MgC2 (magnesium dicarbide) (space group I4/mmm) | DFT (PBE) | mean atomic volume: 12.5 Å³ per atom